DFT results

We ran rev-vdW-DF2 on cyclo[C(CC)CCCHCHCH] adsorbed on Mo(321) and found that its net atoms-in-molecules (AIM) charge of the adsorbate is -2.61 e, its Δφ on adsorption at 1.11 nm² per adsorbate is -0.21 eV and its wavenumber of the stiffest harmonic adsorbate mode is 3073 1/cm.

We ran DFT-HSE06 on O on C's site next to a vacancy of Si in 4H-SiC in P63mc (4H polytype, charge +1, spin 3/2, on the hexagonal site of C and the quasi-cubic site of Si, about Cs symmetry) (remark: a state with opposed spins is lower; not HSE06's ground state) and found that its N↑ − N↓ summed over all C atoms is 2.80 electrons, its N↑ − N↓ summed over all O atoms is 0.02 electrons and its N↑ − N↓ summed over all Si atoms is 0.18 electrons.

We ran HSE06 ΔSCF on r2SCAN+rVV10 geometries on a surface Ga atom (bonded to 3 O, and to N of the adsorbate; 1.1 Å below the adsorbate-free surface's top heavy atom) beside reacted SiH3(NiPr2) (split into C6H16NSi (on Ga and O) and H (on Zn)) on clean amorphous InGaZnO₄ surface (surface coverage 0.86 nm⁻²) (remark: its lab check passed, but had no case like this; one small patch, and a learned potential made the glass; other products may be lower) and found that its Ga 2p3/2 chemical shift referenced to the substrate's own Ga 2p3/2 line is 1.01 eV.

We ran rev-vdW-DF2 on CHNH₂(a) → CNH₂(a) + H(a) on Al₃Sc(111)-Al/Sc (remark: not checked against measurements) and found that its ΔE_r (each adsorbed species calculated separately) is 0.47 eV.

When the reaction HfI4 → HfI3* + I* at a full inhibitor layer of ethanol (bound by EtOH → C2H5O* + ½ H2; 6.7 per nm²), less one molecule per cell, on clean (110) facet of W (1.48 nm² supercell, gas pressure 10 Pa) is calculated with transition-state theory on optB88-vdW//r2SCAN+rVV10 (remark: not checked against measurements; a lower path may exist; from a constrained structure, not a true saddle; the inhibitors move aside, over an unknown barrier; the product can fall back, so it assumes a further step that takes 1 s; the reference layer relaxed to a lower form; the top may be a constrained point on the way into the layer; with estimated vibrations), the log10 of the net rate per site in s⁻¹ at 150 °C, ignoring competing reactions is -16.1, the log10 of the net rate per site in s⁻¹ at 250 °C, ignoring competing reactions is -15.7 and the log10 of the net rate per site in s⁻¹ at 350 °C, ignoring competing reactions is -15.5.

When an O vacancy near the interface of amorphous Al₂O₃ on bixbyite In₂O₃(001) (1.9 Å into the amorphous Al2O3 from interface 2, total charge +1, reaction: H in the O vacancy → the vacancy + H on a nearby anion) is calculated with HISS (remark: one path at one site in one model; not checked against measurements), the E_a (forward) is 2.57 eV.

When EtSH adsorbed on hydroxylated anatase TiO2(001), with 4.7 terminal OH per nm² (non-dissociative adsorption, θ = 0.78 nm⁻²) is calculated with r2SCAN+rVV10 (remark: the real surface's reconstruction is left out), the shortest S_ads–Ti_surf bond distance is 2.73 Å.

We ran LAK on r2SCAN geometries on an In atom (bonded to 5 O; 3.74 Å from the defect) at an O vacancy (charge 0; the missing O was bonded to 2 Ga and 1 Zn; nearest metals Ga at 1.4 Å, Ga at 1.5 Å, Zn at 2.1 Å, Ga at 2.8 Å and Ga at 3.7 Å) in amorphous phase of In-Ga-Zn-O with 2:1:1 cation stoichiometry (remark: such values missed their lab check, which had only other elements; a learned potential made the glass) and found that its ¹¹⁵In nuclear quadrupole coupling constant (C_Q) is 113 MHz.

When a C atom (bonded to 3 H and Si, and to Ta of the surface) of intact adsorbed SiMe2(NMe2)2 on TaN(100) (cubic, clean, distorted) (surface coverage 0.65 nm⁻²) is calculated with r2SCAN ΔSCF on r2SCAN+rVV10 geometries (remark: its lab check passed, but had no case like this; the thin slab distorts; the surface is metastable, as it has a lower form; partly dissociated, with a bond stretched by over 18%; the slab is probably too thin, so it may be 0.4 eV off), the C 1s core-level binding energy relative to E_F (calibrated against one experimental peak) is 285.37 eV.

We ran harmonic transition-state theory on r2SCAN+rVV10//rev-vdW-DF2 on the surface step MoF₅* + H* ⟶ MoF₄* + HF* on Mo₃Si(110) terminated by Si (remark: the same calculation in rev-vdW-DF2 missed its lab check on barriers; a lower path, on which other bonds change too, may exist) and found that its log10 of the forward reaction rate per site in s⁻¹ at unit coverages and 200 °C is 1.2, its log10 of the forward reaction rate per site in s⁻¹ at unit coverages and 300 °C is 3.4 and its log10 of the forward reaction rate per site in s⁻¹ at unit coverages and 400 °C is 5.0.

When a wurtzite-phase Al₀.₆₇Sc₀.₃₃N(0001) layer between two platinum (110) contacts held at the same potential (MFM stack with abrupt interfaces, single-domain FE of 8 cation layers, lower-fraction cation in ordered zigzag chains, FCC platinum strained to the FE lattice) is calculated with r2SCAN+rVV10 (remark: not checked against measurements; the electrode is strained by up to 6.5%), the out-of-plane polarisation at the film centre normalised to the bulk value is 98 %.

We ran r2SCAN-D4//ωB97X-D3(BJ) on the gas-phase dissociation AlMe3(PH3) → AlMe2(PH3) + CH3 (remark: not checked against measurements) and found that its BDE at 0 K is 3.18 eV.

When a loss peak (mostly the antisymmetric N-H stretch of weakly hydrogen-bonded NH2 bonded to Si) in the infrared difference spectrum (after less before, reacting groups only, field normal to the surface, 20 cm-1 line width) of the step N-H* + SiMe3(NMe2) → N-SiMe2(NMe2)* + CH4 on (0001)-oriented β-Si₃N₄ with 6.0 NH₂ and 6.0 NH surface species per nm² (in-plane cell area of 1.5 nm²) is calculated with r2SCAN+rVV10 (remark: not checked against measurements; the product may have lower forms), the IR int. loss (normalized per cell, height-matched single line) is 10 km/mol.

We ran r2SCAN+rVV10 on a shorted capacitor of polar (Pca21) HfO2 (111) between Ru(0001) electrodes (6 cation planes thick, hcp Ru strained to fit the film, abrupt single-domain model, polarization counted from cubic fluorite, at the interface that the polarization points toward) (remark: not checked against measurements) and found that its distance along the interface normal from the film's last cations to the 1st electrode layer is 2.79 Å, its first-layer buckling of the electrode is 0.16 Å, its Q_Bader/A of the electrode's nearer half is -0.80 e/nm², its mean QTAIM charge of the outermost O atoms in the film is -1.27 e and its maximum height of the film's O atoms above its outermost cation plane is 0.79 Å.

We ran HSE06-D3(BJ)//r2SCAN+rVV10 on the reaction O-H* + HfCp2Me2 → O-Hf(C5H5)Me2* + CpH (HfCp2Me2 = bis(cyclopentadienyl)dimethylhafnium) at a full inhibitor layer of acetylacetone (enol) (bound by Hacac + OH* → C5H7O2* + H2O; 3.3 per nm²), less one molecule per cell, on amorphous HfO₂ with 6.7 OH/nm² (A = 1.19 nm² per cell) (remark: not checked against measurements; from a constrained structure, not a true saddle; one patch of a glass that a learned potential made) and found that its TS energy relative to separated reactants is 3.52 eV, its activation barrier from the adsorbed state is 4.21 eV and its transition-state destabilization by the inhibitor (positive if raised), inhibited minus uninhibited surface at their respective best sites is 3.66 eV.

We ran scalar-relativistic CCSD(T) on a two-atom system of uncharged Rb and Ba in free space (energies in the center-of-mass system, classical scattering by the repulsive branch of the lowest state identified) (remark: not checked against measurements; less sure, as one determinant describes the pair poorly) and found that its transport cross section at 3000 eV is 1.00 Å².

When Zr in #194 is calculated with DFT-r2SCAN, the frozen-ion bulk modulus K (uniform strain) is 96 GPa.

When the reaction [C4H9S]* + ZrCl4 → Cl* + [C4H9S]ZrCl3 at a full inhibitor layer of butanethiol (bound by BuSH → C4H9S* + ½ H2; 5.6 per nm²) on bare TiN(100) (1.78 nm² cell, gas at 10 Pa) is calculated with transition-state theory on r2SCAN+rVV10 (remark: not checked against measurements; from a constrained structure, not a true saddle; in the adsorbed product the ligand only bridges to the surface; other bonds change too; the reference layer relaxed to a lower form; the top may be a constrained point on the way into the layer; with estimated vibrations), the decadic logarithm of the reverse reaction rate constant, k in s⁻¹, at 250 °C is -3.8.

We ran DFT (LDA) on scandium-doped wurtzite AlN (33.3% of cation sites) ((0001)-oriented film at +1% biaxial strain, single Al₃₂Sc₁₆N₄₈ special quasirandom structure) (remark: the same calculation in r2SCAN+rVV10 missed its lab check) and found that its kt² is 34.1 %.

We ran transition-state theory on ωB97M-V//PBE0-D3(BJ) on the gas-phase reaction Si(nPr)(OMe)3 + H2O → Si(nPr)(OH)(OMe)2 + MeOH (remark: not checked against measurements; the barrier from the reactants' complex may be much higher) and found that its lg(k′/s⁻¹) at 200 °C and 100 Pa coreactant partial pressure, pseudo-first-order is -9.6, its lg(k′/s⁻¹) at 300 °C and 100 Pa coreactant partial pressure, pseudo-first-order is -7.7 and its lg(k′/s⁻¹) at 400 °C and 100 Pa coreactant partial pressure, pseudo-first-order is -6.3.

When the gas-phase dissociative electron attachment e⁻ + AlMe2(CF3) → AlMe(CF3) + CH3⁻ is calculated with CCSD(T)//ωB97X-D3(BJ) (remark: not checked against measurements), the thermodynamic threshold energy at 0 K is 3.53 eV.

We ran dielectric-dependent r2SCAN hybrid on r2SCAN geometries on 90° Shockley partials in CdTe in #216 (slip vector 1/6⟨112⟩ on (111), dislocation line ∥ ⟨110⟩, minimum-energy core of those found, 21 Å between the two cores of the dipole) (remark: not checked against measurements; the cell has little or no gap, so it may not be converged; a split core, whose energy depends on the cell) and found that its average line energy of the Cd- and Te-terminated dislocation cores, sum of core, elastic strain and fault terms is 0.355 eV/Å.

We ran HSE06-D3(BJ)//r2SCAN+rVV10 on the etch step (*Si)(*SiH)2Si(OH) + H2O(g) + H2O(g) → (*Si)(*SiH)Si(OH)2 + *SiH2 + H2O(g) (H2O breaking the Si-Si chain bond, with a second H2O as the proton's relay) on Si(110), with one H on each top Si atom (1.25 nm² cell) (remark: not checked against measurements) and found that its energy of co-adsorption of both molecules prior to reaction (exothermic negative) is -0.80 eV, its energy of the separated products relative to the separated reactants is 0.23 eV, its ΔE (separated reactants → adsorbed products) is 0.03 eV and its E_des of the gaseous product is 0.20 eV.

When a two-atom system of uncharged P and Cd in free space (spin-polarized (unrestricted), lowest state found) is calculated with scalar-relativistic Hartree-Fock (remark: unlike r2SCAN's), the number of unpaired electrons (n_α − n_β) at r = 0.3 Å is 1 and the number of unpaired electrons (n_α − n_β) at r = 2 Å is 3.